hybrid DFT (HSE06) gives MgCo2P2 [I4/mmm] an average DOS within approximately ±0.4 eV of the Fermi level of 0.346 states/eV per atom.
DD-PBE0 gives ordered Cd0.5Hg0.5Te [P3121, No. 152] a calculated widest band gap in the vicinity of the Fermi level of 1.305 eV and a calculated energy gap between occupied and unoccupied states of 1.305 eV.
hybrid DFT (HSE06) gives a neutral F_i center in SnGe9Si2 [P-4m2, No. 115] (48-atom simulation cell) a calculated widest band gap in the vicinity of the Fermi level of 0.450 eV and a calculated energy gap between occupied and unoccupied states of 0.000 eV.
DFT (r2SCAN) gives a Pt_Pd center in Nb2MnPd [P4/mmm, No. 123] (1 out of 8) a substitutional energy of -0.70 eV.
RS-DDH gives delta′-SrSiO3 [P21/c] a calculated widest band gap in the vicinity of the Fermi level of 8.154 eV and a calculated energy gap between occupied and unoccupied states of 8.154 eV.
MACE-MPA-0 (machine-learned potential) predicts that a NiBi3(010) slab [Pnma, No. 62] (6.1-Å-thick slab) has an E_surf of 0.38 J m⁻².
hybrid DFT (HSE06) predicts that a neutral Ru-on-Sc antisite in ScNbRuRh [F-43m] (32-atom cell, from the pure elements) (remark: doubtful: it includes the strain energy of another functional's geometry) has a defect formation enthalpy ΔHf of 1.49 eV.
DFT-PBEsol predicts that a W_Ti center in Ti3InN [R-3m, No. 166] (1 out of 21) has a unit-cell edge length a of 5.844 Å, a c-axis length of 7.202 Å, an average distance from the dopant site to its 2 nearest neighbors of 2.087 Å and a relative change in volume per atom of 0.144 %.
rev-vdW-DF2 predicts that a Sb_Se center (site 1 of 3) in a sheet of ordered HfS0.5Se1.5 (1 out of 18) (remark: doubtful: it includes the strain energy of another functional's geometry) has a substitutional energy of 2.71 eV.
hybrid DFT (HSE06) gives Cd substituting for Au in TiAu4Zn3 [P4/mmm] (1 in 16) (remark: doubtful: it relaxed to a cell whose proportions differ from the given one's by over 8%) an average DOS within approximately ±0.4 eV of the Fermi level of 0.367 states/eV per atom.
PET-OMat-S (machine-learned potential) predicts that Sr2CaYMg8Pt4 [Cm, No. 8] has a transverse elastic wave velocity in the polycrystal of 1.988 km/s and an elastic Debye temperature θD of 230.2 K.
OFR2 gives a thin (001)-oriented layer of Ni2AuCu8 (~11 Å thick, indexed on the ordered crystal's axes) an electron work function of 4.42 eV.
r2SCAN+D4 gives a Ga2Al2P3As(11-20) slab [P3m1, No. 156] (9.7-Å-thick slab) an IP of 5.75 eV.
hybrid DFT (HSE06) predicts that a Ga_Au center in AuAg3 [Pnma, No. 62] (1 out of 8) has an average DOS within approximately ±0.4 eV of the Fermi level of 0.235 states/eV per atom.
hybrid DFT (HSE06) gives MgCd3Sn2O8 [Pm, No. 6] a unit-cell edge length a of 5.462 Å, a unit-cell edge length b of 3.159 Å and a c-axis length of 9.891 Å.
DFT (r2SCAN) predicts that Zr2AgIn [P4/mmm, No. 123] has a unit-cell edge length a of 3.138 Å and a c-axis length of 8.448 Å.